DFT results

HSE06 run on V_O near the SiO₂/Si₃N₄ interface, 0.4 Å into the amorphous Si3N4 from interface 2, at a site bonded to 2 Si (remark: one site in one model; the glass itself may hold the carrier; this method missed its lab check) finished: (+2/0) charge transition level above the a-Si₃N₄ VBM = 0.62 eV, Ec − E(+2/0), amorphous Si₃N₄ = 3.83 eV, (+2/0) charge transition level above the a-SiO₂ VBM = 2.95 eV, Ec − E(+2/0), amorphous SiO₂ = 4.52 eV